PET-OMat-S (machine-learned potential) predicts that SnPtSe4 [C2/m] (remark: doubtful: it includes the strain energy of another functional's geometry) has a heat of formation of -0.37 eV/atom. PBE gives ordered AlP$_{0.75}$As$_{0.25}$ [R3m, rhombohedral] a heat of formation of -0.59 eV/atom. PET-OMAD-S (machine-learned potential) predicts that Tl2Ga2SeS3 [Pma2] has a heat of formation of -0.59 eV/atom. r²SCAN+D3(BJ) gives ordered PbSi$_{0.5}$Ge$_{0.5}$O$_4$ [Pm, monoclinic] (remark: doubtful: it includes the strain energy of another functional's geometry) a heat of formation of -1.54 eV/atom. In experiments on NaBr (Fm-3m), the formation enthalpy is -361 kJ/mol (cubic, 298 K). PBE predicts that rock-salt NaBr has a heat of formation of -1.66 eV/atom. PBE gives Y$_3$NbO$_7$ [Cmcm, orthorhombic] a heat of formation of -3.36 eV/atom. TPSS predicts that Zn$_4$TeSe$_2$O [P$\bar{4}$2m, tetragonal] has a heat of formation of -0.65 eV/atom. PBE gives LiSr$_4$GaAs$_4$ [Cm, monoclinic] a heat of formation of -1.00 eV/atom. rSCAN gives ordered PbZr$_{0.5}$Ti$_{0.5}$O$_3$ [P4mm, tetragonal] (remark: doubtful: it includes the strain energy of another functional's geometry) a heat of formation of -2.68 eV/atom. PBEsol predicts that IrCuAl$_2$ [P4/mmm, tetragonal] has a heat of formation of -0.58 eV/atom. MACE-MPA-0 (machine-learned potential) gives ThBiSe [P4/nmm, tetragonal] a heat of formation of -1.11 eV/atom. LDA gives BaSc$_2$ZrO$_6$ [Pmc2$_1$, orthorhombic] (remark: doubtful: it includes the strain energy of another functional's geometry) a heat of formation of -3.79 eV/atom. BLYP predicts that Be4SeS3 [P-43m] has a heat of formation of -1.11 eV/atom. revPBE+D3(BJ) predicts that BiSb3Se6 [R3m] (remark: doubtful: it includes the strain energy of another functional's geometry) has a heat of formation of -0.31 eV/atom. r²SCAN+D4 predicts that Ba4F4I3Cl [I4mm] (remark: doubtful: it includes the strain energy of another functional's geometry) has a heat of formation of -3.41 eV/atom. PBE+D3(BJ) gives In$_5$GaAl$_3$Sb$_3$As$_6$ [P31m, trigonal] (remark: doubtful: it includes the strain energy of another functional's geometry) a heat of formation of -0.15 eV/atom. r2SCAN predicts that ordered In$_{0.5}$Ga$_{0.5}$ScO$_3$ [Cm, monoclinic] (remark: doubtful: it includes the strain energy of another functional's geometry) has a heat of formation of -2.82 eV/atom. MACE-MPA-0 (machine-learned potential) gives LuAlO3 [R32] a heat of formation of -3.37 eV/atom. PBE predicts that SrPbZrTiO$_6$ [I$\bar{4}$, tetragonal] has a heat of formation of -2.78 eV/atom. vdW-DF-cx predicts that AgSi$_4$ [Fmmm, orthorhombic] (remark: doubtful: it includes the strain energy of another functional's geometry) has a heat of formation of 0.31 eV/atom. PBE gives ordered In$_{0.5}$Al$_{0.5}$B$_2$N$_3$ [Cm, monoclinic] (remark: doubtful: it includes the strain energy of another functional's geometry) a heat of formation of -0.58 eV/atom. PBE predicts that ZnSc$_2$O$_4$ [R3m, rhombohedral] (remark: doubtful: it includes the strain energy of another functional's geometry) has a heat of formation of -2.88 eV/atom. PBE predicts that ordered Sc$_{0.6}$In$_{0.4}$N [Immm, orthorhombic] has a heat of formation of -1.00 eV/atom. PBE gives Ag1 Be4 Li3 P4 [I4mm] a heat of formation of -0.47 eV/atom. In experiments on NbCo3 (phase not stated), the formation enthalpy is -0.153 eV/atom (298 K). PBE predicts that L12 NbCo$_3$ [Pm$\bar{3}$m, cubic] (remark: doubtful: it includes the strain energy of another functional's geometry) has a heat of formation of -0.17 eV/atom. revTPSS gives WGeSi [I4mm, tetragonal] (remark: doubtful: it includes the strain energy of another functional's geometry) a heat of formation of -0.28 eV/atom. PET-OMat-S+D3(BJ) (machine-learned potential) gives CdZnAsPS$_6$ [P1, triclinic] a heat of formation of -0.40 eV/atom. PBE predicts that TaV$_4$ [C2/m, monoclinic] has a heat of formation of 0.04 eV/atom. r2SCAN gives CdIn2Se3S [P1] a heat of formation of -0.74 eV/atom. SevenNet-l3i5 (machine-learned potential) gives Ni$_2$SbPS$_6$ [P31m, trigonal] (remark: doubtful: it includes the strain energy of another functional's geometry) a heat of formation of -0.16 eV/atom. PBE gives MgCd$_2$SeTe$_2$ [P3m1, trigonal] a heat of formation of -0.68 eV/atom. PBE predicts that Li$_6$AsPO$_8$ [Pm, monoclinic] (remark: doubtful: it includes the strain energy of another functional's geometry) has a heat of formation of -2.15 eV/atom.